Q: What does r2SCAN with semicore states give for a Zn atom (bonded to 4 O at 1.86 to 2.21 Å) in amorphous In-Ga-Zn oxide (In:Ga:Zn = 1:3:6) (defect-free, quenched sample 7) (remark: such values missed their lab check; a learned potential made the glass)?
A: The electric quadrupole interaction constant C_Q(⁶⁷Zn) is 33.8 MHz.

Q: What does LAK on r2SCAN geometries give for a Zn atom (bonded to 4 O; 2.86 Å from the defect) at an O vacancy holding two H (charge +2; as one H on metal and a hydroxyl; the missing O was bonded to 1 Ga and 3 Zn; nearest metals Zn at 1.8 Å, Zn at 1.9 Å, Ga at 2.2 Å, Zn at 2.9 Å and Ga at 3.3 Å) in amorphous In-Ga-Zn oxide (In:Ga:Zn = 1:3:2) (remark: such values missed their lab check; a learned potential made the glass)?
A: The electric quadrupole interaction constant C_Q(⁶⁷Zn) is 15.8 MHz.

Task: estimate the DFT (r2SCAN) result for a Zn atom (bonded to 4 O; to 3 O without the defect; 3.52 Å from the defect) at interstitial H (charge -1; as a hydroxyl; nearest metals Zn at 2.4 Å, Zn at 2.5 Å, Zn at 2.6 Å, Zn at 2.8 Å and In at 3.3 Å) in a-InZnO (In:Zn = 1:1) (remark: such values missed their lab check; a learned potential made the glass; it may ionize in a larger cell; metals trap two of the electrons, and in HSE06 such forms are almost never as stable as charge +1).
Answer: electric quadrupole interaction constant C_Q(⁶⁷Zn) 34.9 MHz and asymmetry ηQ of the quadrupole coupling tensor 0.48

Task: estimate the r2SCAN with semicore states result for a Zn atom (bonded to 4 O at 1.96 to 2.04 Å) (the higher in coupling of 2 such) in a-InZnO (In:Zn = 1:3) (melt-quench model no. 6, without defects) (remark: such values missed their lab check; a learned potential made the glass).
Answer: electric quadrupole interaction constant C_Q(⁶⁷Zn) 11.3 MHz

Q: What does LAK on r2SCAN geometries give for a Zn atom (bonded to 3 O; to 4 O without the defect; 1.46 Å from the defect) at an O vacancy (charge 0; the missing O was bonded to 1 In and 3 Zn; nearest metals Zn at 1.5 Å, In at 1.9 Å, Zn at 2.3 Å, Zn at 2.5 Å and Zn at 3.7 Å) in amorphous multicomponent oxide with In, Ga and Zn cations in a mole ratio of 2:1:2 (remark: such values missed their lab check; a learned potential made the glass; the sign means little, as η is near 1)?
A: The electric quadrupole interaction constant C_Q(⁶⁷Zn) is 19.0 MHz.

Task: estimate the HSE06 on r2SCAN geometries result for a Zn atom (bonded to 3 O; to 4 O without the defect; 1.76 Å from the defect) at an O vacancy (charge 0; the missing O was bonded to 4 Zn; nearest metals Zn at 1.6 Å, Zn at 1.7 Å, Zn at 1.8 Å, Zn at 2.0 Å and Zn at 3.4 Å) in a-InZnO (In:Zn = 1:5) (remark: such values missed their lab check; a learned potential made the glass).
Answer: electric quadrupole interaction constant C_Q(⁶⁷Zn) -30.1 MHz

Task: estimate the HSE06 on r2SCAN geometries result for a Zn atom (bonded to 4 O; 2.96 Å from the defect) at an O vacancy (charge +2; the missing O was bonded to 2 Ga and 1 Zn; nearest metals Zn at 2.3 Å, Ga at 2.9 Å, Ga at 2.9 Å, Zn at 3.0 Å and Zn at 3.2 Å) in amorphous Ga-Zn oxide (Ga:Zn = 1:5) (remark: such values missed their lab check; a learned potential made the glass; includes a lasting rearrangement of the glass).
Answer: electric quadrupole interaction constant C_Q(⁶⁷Zn) 49.3 MHz

Task: estimate the LAK on r2SCAN geometries result for a Zn atom (bonded to 4 O; 3.20 Å from the defect) at interstitial H (charge +1; as a hydroxyl; nearest metals Ga at 2.6 Å, In at 2.7 Å, In at 2.7 Å, Zn at 3.2 Å and Ga at 3.2 Å) in amorphous multicomponent oxide with In, Ga and Zn cations in a mole ratio of 2:3:1 (remark: such values missed their lab check; a learned potential made the glass; includes a lasting rearrangement of the glass; the sign means little, as η is near 1).
Answer: electric quadrupole interaction constant C_Q(⁶⁷Zn) 29.1 MHz